Computed values

According to r2SCAN on HSE06 geometries, an interstitial Fe atom in baddeleyite-type HfO2 (charge +2, spin 2, about Ci symmetry, nucleus: O with 4 Hf at 2.17 to 2.28 Å, 2.57 Å from the atom with the most spin, mean of 2 alike) (remark: in a test radical the isotropic part was over 25% off the all-electron value) has a ¹⁷O hyperfine coupling (A_xx + A_yy + A_zz)/3 of -4.68 MHz and an anisotropic ¹⁷O hyperfine coupling constant b (A∥ = a + 2b) of -1.62 MHz.

According to PBEsol on HSE06 geometries, the C–As complex (C_O–As_Si) in low quartz (SiO2) (charge 0, spin 1/2, about C1 symmetry, nucleus: O with 2 Si at 1.60 to 1.61 Å, 2.87 Å from the atom with the most spin) has a ¹⁷O hyperfine coupling (A_xx + A_yy + A_zz)/3 of -3.22 MHz, an anisotropic ¹⁷O hyperfine coupling constant b (A∥ = a + 2b) of -3.68 MHz, a ¹⁷O nuclear quadrupole coupling e²Qq/h of -4.52 MHz and a Voronoi spin population of the atom of 0.023 electrons.

According to r2SCAN on HSE06 geometries, the H–vacancy complex (H_i–V_O) in ordered Hf0.5Zr0.5O2 (Pc) (polar orthorhombic phase, Hf and Zr in alternate (001) planes, charge -2, spin 1/2, on the O site with 1 Hf and 2 Zr at a mean 2.11 Å, about C1 symmetry, nucleus: O with 2 Hf at 2.02 to 2.08 Å and 1 Zr at 2.15 Å, 3.24 Å from the atom with the most spin) (remark: in a test radical the isotropic part was over 25% off the all-electron value) has a ¹⁷O hyperfine coupling (A_xx + A_yy + A_zz)/3 of -11.7 MHz and an anisotropic ¹⁷O hyperfine coupling constant b (A∥ = a + 2b) of -5.08 MHz.

At the r2SCAN on HSE06 geometries level, the vacancy–vacancy complex (V_O–V_Mg) in MgO (charge +1, spin 1/2, about C4v symmetry, nucleus: O with 5 Mg at 2.14 to 2.24 Å, with the most spin) (remark: in a test radical the isotropic part was over 25% off the all-electron value) shows a ¹⁷O hyperfine coupling (A_xx + A_yy + A_zz)/3 of -78.4 MHz and an anisotropic ¹⁷O hyperfine coupling constant b (A∥ = a + 2b) of -94.7 MHz.

At the PBEsol on HSE06 geometries level, the vacancy–Al complex (V_N–Al_Si) in sinoite (Si2N2O) (charge -1, spin 1/2, about C1 symmetry, nucleus: O with 2 Si at 1.62 to 1.65 Å, 1.65 Å from the atom with the most spin) shows a ¹⁷O hyperfine coupling (A_xx + A_yy + A_zz)/3 of -24.3 MHz, an anisotropic ¹⁷O hyperfine coupling constant b (A∥ = a + 2b) of -5.70 MHz, a ¹⁷O nuclear quadrupole coupling e²Qq/h of -4.81 MHz and a Voronoi spin population of the atom of 0.037 electrons.

According to r2SCAN on HSE06 geometries, a Ru substitutional on In in bixbyite In2O3 (charge +2, spin 3/2, on the In site with 6 O at a mean 2.18 Å, about S6 symmetry, nucleus: O with 4 In at 2.10 to 2.26 Å, 4.04 Å from the atom with the most spin, mean of 6 alike) (remark: in a test radical the isotropic part was over 25% off the all-electron value) has a ¹⁷O hyperfine coupling (A_xx + A_yy + A_zz)/3 of -2.68 MHz and an anisotropic ¹⁷O hyperfine coupling constant b (A∥ = a + 2b) of -0.78 MHz.

According to r2SCAN on HSE06 geometries, As on Zr's site in monoclinic ZrO2 (P21/c) (charge -2, spin 1/2, about C1 symmetry, nucleus: O with 3 Zr at 2.05 to 2.16 Å, 2.91 Å from the atom with the most spin) (remark: this charge is never the stable one; in a test radical the isotropic part was over 25% off the all-electron value) has a ¹⁷O hyperfine coupling (A_xx + A_yy + A_zz)/3 of -11.7 MHz and an anisotropic ¹⁷O hyperfine coupling constant b (A∥ = a + 2b) of -1.11 MHz.

At the DD-PBE0 on HSE06 geometries level, the vacancy–vacancy complex (V_O–V_O) in hexagonal La2O3 (P-3m1) (charge -3, spin 3/2, on the O site with 4 La at a mean 2.39 Å and the O site with 4 La at a mean 2.39 Å, about C2h symmetry, nucleus: O with 6 La at 2.66 to 2.77 Å, 2.77 Å from the atom with the most spin, mean of 2 alike) (remark: the ground state is unsure) shows a ¹⁷O hyperfine coupling (A_xx + A_yy + A_zz)/3 of -1.32 MHz, an anisotropic ¹⁷O hyperfine coupling constant b (A∥ = a + 2b) of -0.29 MHz, a ¹⁷O nuclear quadrupole coupling e²Qq/h of 0.61 MHz and a Voronoi spin population of the atom of 0.024 electrons.

At the DD-PBE0 on HSE06 geometries level, a Ge vacancy in hexagonal GeO2 (charge -1, spin 1/2, about C1 symmetry, nucleus: O with 1 O at 1.45 Å and 1 Ge at 1.81 Å, part of the defect, 2.9 Å from the atom with the most spin) (remark: this charge is never the stable one) shows a ¹⁷O hyperfine coupling (A_xx + A_yy + A_zz)/3 of -2.47 MHz, an anisotropic ¹⁷O hyperfine coupling constant b (A∥ = a + 2b) of -1.14 MHz, a ¹⁷O nuclear quadrupole coupling e²Qq/h of -18.6 MHz and a Voronoi spin population of the atom of 0.005 electrons.

According to hybrid DFT (HSE06), O on C's site in C (Fd-3m) (charge -1, spin 1/2, about Cs symmetry, nucleus: O with 2 C at 1.39 Å, part of the defect, 2.03 Å from the atom with the most spin) has a ¹⁷O hyperfine coupling (A_xx + A_yy + A_zz)/3 of -35.0 MHz, an anisotropic ¹⁷O hyperfine coupling constant b (A∥ = a + 2b) of -14.5 MHz, a ¹⁷O nuclear quadrupole coupling e²Qq/h of -12.6 MHz, an asymmetry parameter η of 0.64, a Voronoi spin population of the atom of 0.097 electrons and a s contribution to the site's PAW-sphere spin magnetisation of 0.005 electrons.

According to DD-PBE0 on HSE06 geometries, the H–vacancy complex (H_i–V_Hf) in hafnon (HfSiO4) (charge 0, spin 1/2, about C1 symmetry, nucleus: O with 1 Si at 1.63 Å and 2 Hf at 2.11 to 2.29 Å, 2.82 Å from the atom with the most spin) (remark: this charge is never the stable one) has a ¹⁷O hyperfine coupling (A_xx + A_yy + A_zz)/3 of -4.37 MHz, an anisotropic ¹⁷O hyperfine coupling constant b (A∥ = a + 2b) of -4.03 MHz, a ¹⁷O nuclear quadrupole coupling e²Qq/h of 3.05 MHz and a Voronoi spin population of the atom of 0.020 electrons.

According to r2SCAN on HSE06 geometries, the vacancy–vacancy complex (V_O–V_O) in cubic Y2O3 (Ia-3) (charge -1, spin 1/2, about C2 symmetry, nucleus: O with 4 Y at 2.24 to 2.29 Å, 4.29 Å from the atom with the most spin, mean of 2 alike) (remark: in a test radical the isotropic part was over 25% off the all-electron value) has a ¹⁷O hyperfine coupling (A_xx + A_yy + A_zz)/3 of -10.1 MHz and an anisotropic ¹⁷O hyperfine coupling constant b (A∥ = a + 2b) of -1.98 MHz.

At the r2SCAN on HSE06 geometries level, a Cr substitutional on Ga in InGaZnO4 (P2/m) (Ga and Zn ordered in rows, charge +1, spin 1, about Cs symmetry, nucleus: O with 1 Cr at 1.75 Å and 2 Zn at 2.04 Å, 1.75 Å from the atom with the most spin) (remark: in a test radical the isotropic part was over 25% off the all-electron value) shows a ¹⁷O hyperfine coupling (A_xx + A_yy + A_zz)/3 of 0.59 MHz and an anisotropic ¹⁷O hyperfine coupling constant b (A∥ = a + 2b) of -6.88 MHz.

According to r2SCAN on HSE06 geometries, a Si vacancy in ZrSiO4 (I4_1/amd) (charge -3, spin 1/2, about Cs symmetry, nucleus: O with 1 Si at 1.62 Å and 2 Zr at 2.27 to 2.28 Å, 2.23 Å from the atom with the most spin) (remark: this charge is never the stable one; in a test radical the isotropic part was over 25% off the all-electron value) has a ¹⁷O hyperfine coupling (A_xx + A_yy + A_zz)/3 of -79.1 MHz and an anisotropic ¹⁷O hyperfine coupling constant b (A∥ = a + 2b) of -14.3 MHz.

At the PBEsol on HSE06 geometries level, the vacancy–Cu complex (V_Zn–Cu_Zn) in ZnO (charge -2, spin 1/2, about Cs symmetry, nucleus: O with 3 Zn at 1.95 to 1.96 Å and 1 Cu at 2.08 Å, 2.08 Å from the atom with the most spin, mean of 2 alike) shows a ¹⁷O hyperfine coupling (A_xx + A_yy + A_zz)/3 of -25.4 MHz, an anisotropic ¹⁷O hyperfine coupling constant b (A∥ = a + 2b) of -9.55 MHz, a ¹⁷O nuclear quadrupole coupling e²Qq/h of 0.66 MHz and a Voronoi spin population of the atom of 0.056 electrons.

At the hybrid DFT (HSE06) level, the vacancy–C complex (V_O–C_O) in beta-Ga2O3 (C2/m) (charge +1, spin 1/2, on the O site with 3 Ga at a mean 1.91 Å and the O site with 4 Ga at a mean 2.01 Å, about Cs symmetry, nucleus: O with 3 Ga at 1.82 to 1.96 Å, 2.82 Å from the atom with the most spin, mean of 2 alike) (remark: this charge is never the stable one) shows a ¹⁷O hyperfine coupling (A_xx + A_yy + A_zz)/3 of -26.3 MHz, an anisotropic ¹⁷O hyperfine coupling constant b (A∥ = a + 2b) of -3.85 MHz, a ¹⁷O nuclear quadrupole coupling e²Qq/h of 6.55 MHz, an asymmetry parameter η of 0.18, a Voronoi spin population of the atom of 0.026 electrons and a s contribution to the site's PAW-sphere spin magnetisation of 0.003 electrons.

At the r2SCAN on HSE06 geometries level, the vacancy–F complex (V_O–F_O) in α-Al2O3 (charge 0, spin 1/2, about C1 symmetry, nucleus: O with 4 Al at 1.85 to 1.97 Å, 3.37 Å from the atom with the most spin) (remark: in a test radical the isotropic part was over 25% off the all-electron value) shows a ¹⁷O hyperfine coupling (A_xx + A_yy + A_zz)/3 of -28.8 MHz and an anisotropic ¹⁷O hyperfine coupling constant b (A∥ = a + 2b) of -2.92 MHz.

At the r2SCAN on HSE06 geometries level, an O interstitial in rutile SnO2 (P4_2/mnm) (charge +1, spin 1/2, about C1 symmetry, nucleus: O with 3 Sn at 2.05 to 2.10 Å, 2.67 Å from the atom with the most spin) (remark: in a test radical the isotropic part was over 25% off the all-electron value) shows a ¹⁷O hyperfine coupling (A_xx + A_yy + A_zz)/3 of -4.36 MHz and an anisotropic ¹⁷O hyperfine coupling constant b (A∥ = a + 2b) of -2.67 MHz.

At the hybrid DFT (HSE06) level, a vacancy of Ti in anatase TiO2 (I41/amd) (charge 0, spin 1, about C1 symmetry, nucleus: O with 1 O at 1.21 Å, part of the defect and with the most spin) (remark: the state is in doubt) shows a ¹⁷O hyperfine coupling (A_xx + A_yy + A_zz)/3 of -38.9 MHz, an anisotropic ¹⁷O hyperfine coupling constant b (A∥ = a + 2b) of 48.2 MHz, a ¹⁷O nuclear quadrupole coupling e²Qq/h of -8.54 MHz, an asymmetry parameter η of 0.11, a Voronoi spin population of the atom of 1.022 electrons and a s contribution to the site's PAW-sphere spin magnetisation of 0.015 electrons.

According to PBEsol on HSE06 geometries, the O–O complex (O_i–O_i) in β-Si3N4 (charge -1, spin 1/2, about C1 symmetry, nucleus: O with 2 Si at 1.59 to 1.79 Å, part of the defect, 2.64 Å from the atom with the most spin) has a ¹⁷O hyperfine coupling (A_xx + A_yy + A_zz)/3 of 0.07 MHz, an anisotropic ¹⁷O hyperfine coupling constant b (A∥ = a + 2b) of 0.22 MHz, a ¹⁷O nuclear quadrupole coupling e²Qq/h of 4.09 MHz and a Voronoi spin population of the atom of -0.003 electrons.